| crystal | symmetry | theory | result | expt. |
|---|---|---|---|---|
| Sc2GeSb2Te7 | P-3m1 | LDA | elastic modulus C$_{33}$ 50.60 GPa; elastic modulus C$_{44}$ 17.37 GPa; ν (Hill average) 0.256 | - |
| LaCuO2 | P63/mmc | WC | elastic modulus C$_{33}$ 215.2 GPa; elastic modulus C$_{44}$ 11.42 GPa; ν (Hill average) 0.387 | - |
| AuCs$_3$K$_2$Sb$_2$ | No. 166 | PBEsol | elastic modulus C$_{33}$ 40.81 GPa; elastic modulus C$_{44}$ 5.44 GPa; ν (Hill average) 0.277; longitudinal sound velocity v$_l$ (polycrystalline) 2.406 km/s; polycrystalline transverse sound velocity 1.336 km/s; Debye temperature (elastic) 129.9 K | - |
| Ge$_2$W$_3$Zr | No. 107 | PBEsol | elastic modulus C$_{33}$ 346.2 GPa; elastic modulus C$_{44}$ 40.57 GPa; free-carrier plasma energy averaged over all directions 2.545 eV; Drude ħω_p (ab-plane component) 2.767 eV; ω$_p$ ∥ c 2.027 eV; ρ × λ (directional average) 30.21 10⁻¹⁶ Ω m² | - |
| Ba$_2$Ge$_2$RhRu | No. 115 | PBEsol | elastic modulus C$_{33}$ 15.16 GPa; elastic modulus C$_{44}$ 12.59 GPa; free-carrier plasma energy averaged over all directions 2.757 eV; Drude ħω_p (ab-plane component) 2.840 eV; ω$_p$ ∥ c 2.584 eV; ρ × λ (directional average) 23.10 10⁻¹⁶ Ω m² | - |
| CaSbY | No. 129 | PBEsol | elastic modulus C$_{33}$ 106.0 GPa; elastic modulus C$_{44}$ 27.66 GPa; free-carrier plasma energy averaged over all directions 1.877 eV; Drude ħω_p (ab-plane component) 1.927 eV; ρ × λ (directional average) 31.02 10⁻¹⁶ Ω m²; ab-plane ρ × λ 29.28 10⁻¹⁶ Ω m² | - |
| Al$_2$As$_7$Ga$_2$In$_3$ | No. 119 | PBEsol | elastic modulus C$_{33}$ 93.80 GPa; elastic modulus C$_{44}$ 42.99 GPa; ν (Hill average) 0.276; empirically predicted hardness H$_V$ 5.070 GPa; longitudinal sound velocity v$_l$ (polycrystalline) 4.634 km/s; polycrystalline transverse sound velocity 2.579 km/s | - |
| CHfSnZr | No. 187 | PBEsol | elastic modulus C$_{33}$ 262.1 GPa; elastic modulus C$_{44}$ 101.3 GPa; ν (Hill average) 0.232; longitudinal sound velocity v$_l$ (polycrystalline) 5.294 km/s; polycrystalline transverse sound velocity 3.126 km/s; Debye temperature (elastic) 398.9 K | - |
| AgLa$_5$ | No. 123 | HSE06 | elastic modulus C$_{33}$ 28.76 GPa; elastic modulus C$_{44}$ 21.41 GPa; ν (Hill average) 0.280; longitudinal sound velocity v$_l$ (polycrystalline) 2.616 km/s; polycrystalline transverse sound velocity 1.447 km/s; Debye temperature (elastic) 146.6 K | - |
| Br$_6$CsGeSb | No. 149 | PBEsol | elastic modulus C$_{33}$ 11.80 GPa; elastic modulus C$_{44}$ 4.88 GPa; ν (Hill average) 0.360; longitudinal sound velocity v$_l$ (polycrystalline) 2.120 km/s; polycrystalline transverse sound velocity 0.992 km/s; Debye temperature (elastic) 97.25 K | - |
| BaOSb$_2$Sr$_3$ | No. 107 | PBEsol | elastic modulus C$_{33}$ 60.21 GPa; elastic modulus C$_{44}$ 21.38 GPa; ν (Hill average) 0.236; longitudinal sound velocity v$_l$ (polycrystalline) 3.852 km/s; polycrystalline transverse sound velocity 2.264 km/s; Debye temperature (elastic) 237.9 K | - |
| AlRu$_3$Ta$_4$ | No. 123 | PBEsol | elastic modulus C$_{33}$ 276.2 GPa; elastic modulus C$_{44}$ 70.98 GPa; ν (Hill average) 0.352; longitudinal sound velocity v$_l$ (polycrystalline) 4.723 km/s; polycrystalline transverse sound velocity 2.258 km/s; Debye temperature (elastic) 300.9 K | - |
| AlB$_8$Mg$_3$ | No. 191 | PBEsol | elastic modulus C$_{33}$ 319.5 GPa; elastic modulus C$_{44}$ 68.12 GPa; ν (Hill average) 0.184; longitudinal sound velocity v$_l$ (polycrystalline) 10.97 km/s; polycrystalline transverse sound velocity 6.825 km/s; Debye temperature (elastic) 1070 K | - |
| Au$_2$MgSnSr | No. 119 | PBEsol | elastic modulus C$_{33}$ 99.11 GPa; elastic modulus C$_{44}$ 24.18 GPa; ν (Hill average) 0.366; longitudinal sound velocity v$_l$ (polycrystalline) 3.270 km/s; polycrystalline transverse sound velocity 1.501 km/s; Debye temperature (elastic) 175.4 K | - |
| F$_6$GaSnTl | No. 143 | PBEsol | elastic modulus C$_{33}$ 14.22 GPa; elastic modulus C$_{44}$ 10.60 GPa; ν (Hill average) 0.262; longitudinal sound velocity v$_l$ (polycrystalline) 2.319 km/s; polycrystalline transverse sound velocity 1.317 km/s; Debye temperature (elastic) 169.8 K | - |
| CAS2 (CaAl$_2$Si$_2$O$_8$) | No. 147 | PBEsol | elastic modulus C$_{33}$ 159.4 GPa; elastic modulus C$_{44}$ 35.96 GPa; ν (Hill average) 0.305; longitudinal sound velocity v$_l$ (polycrystalline) 7.710 km/s; polycrystalline transverse sound velocity 4.085 km/s; Debye temperature (elastic) 580.2 K | CaAl2Si2O8 (P-1): Debye temperature 546 K (298 K, from elastic constants); CaAl2Si2O8 (anorthite, P-1): Poisson's ratio 0.29 (298 K, average over crystal directions), longitudinal speed of sound 7050 m/s, or 7.05 km/s (298 K, average over crystal directions), transverse speed of sound 3.93 km/s (polycrystal, 298 K, hot-isostatic-pressed, ambient pressure, ultrasonic interferometry) |
| CuIn$_3$P$_2$S$_2$ | No. 115 | HSE12s | elastic modulus C$_{33}$ 88.21 GPa; elastic modulus C$_{44}$ 41.47 GPa; ν (Hill average) 0.300; longitudinal sound velocity v$_l$ (polycrystalline) 4.841 km/s; polycrystalline transverse sound velocity 2.586 km/s; Debye temperature (elastic) 299.8 K | - |
| C$_2$GeNb$_4$Si | No. 187 | PBEsol | elastic modulus C$_{33}$ 299.1 GPa; elastic modulus C$_{44}$ 182.8 GPa; ν (Hill average) 0.285; longitudinal sound velocity v$_l$ (polycrystalline) 6.900 km/s; polycrystalline transverse sound velocity 3.780 km/s; Debye temperature (elastic) 522.5 K | - |
| Au$_2$BaIn$_2$Mg | No. 164 | PBEsol | elastic modulus C$_{33}$ 74.04 GPa; elastic modulus C$_{44}$ 17.38 GPa; ν (Hill average) 0.338; longitudinal sound velocity v$_l$ (polycrystalline) 3.140 km/s; polycrystalline transverse sound velocity 1.553 km/s; Debye temperature (elastic) 177.0 K | - |
| Al$_2$CuSc$_3$ | No. 123 | PBEsol | elastic modulus C$_{33}$ 103.9 GPa; elastic modulus C$_{44}$ 79.25 GPa; ν (Hill average) 0.270; longitudinal sound velocity v$_l$ (polycrystalline) 6.204 km/s; polycrystalline transverse sound velocity 3.484 km/s; Debye temperature (elastic) 439.2 K | - |
| BiCuO$_2$ | No. 194 | PBEsol | elastic modulus C$_{33}$ 199.9 GPa; elastic modulus C$_{44}$ 7.56 GPa; ν (Hill average) 0.418; longitudinal sound velocity v$_l$ (polycrystalline) 4.217 km/s; polycrystalline transverse sound velocity 1.583 km/s; Debye temperature (elastic) 207.7 K | - |
| Al$_2$In$_3$Zr$_3$ | No. 189 | HSE06 | elastic modulus C$_{33}$ 169.0 GPa; elastic modulus C$_{44}$ 99.65 GPa; ν (Hill average) 0.234; longitudinal sound velocity v$_l$ (polycrystalline) 5.207 km/s; polycrystalline transverse sound velocity 3.067 km/s; Debye temperature (elastic) 367.5 K | - |
| OSbYZn | No. 129 | PBEsol | elastic modulus C$_{33}$ 106.0 GPa; elastic modulus C$_{44}$ 13.72 GPa; ν (Hill average) 0.331; longitudinal sound velocity v$_l$ (polycrystalline) 4.193 km/s; polycrystalline transverse sound velocity 2.106 km/s; Debye temperature (elastic) 264.2 K | - |
| AlCuTi | No. 129 | PBEsol | elastic modulus C$_{33}$ 174.5 GPa; elastic modulus C$_{44}$ 87.83 GPa; free-carrier plasma energy averaged over all directions 3.975 eV; Drude ħω_p (ab-plane component) 4.152 eV; ρ × λ (directional average) 13.51 10⁻¹⁶ Ω m²; ab-plane ρ × λ 11.73 10⁻¹⁶ Ω m² | - |